{"compound": "L-LiTa3O8", "method": "r2SCAN", "magnetic moment [μ_B/atom]": 0.00}